According to r²SCAN, Ca₂NiC₂ [C2/c] has a universal anisotropy index of 21.